DFT results

Compound  System  Functional  Remark  ΔE_rxn (species adsorbed separately) [eV]
reaction RhO(MeCp)* → RhO* + (MeCp)* on Rh(100)  -  RPBE//rev-vdW-DF2  this method puts whole depositions too far uphill; a bond is so stretched that an adsorbate may be little more than its pieces  -0.23
CH3OH* → CH3O* + H* on acac-precovered Ru(10-15) (1.8 acac/nm²)  1.69 nm² cell, acac: acetylacetonate  r2SCAN+rVV10//rev-vdW-DF2  not checked against measurements  -0.65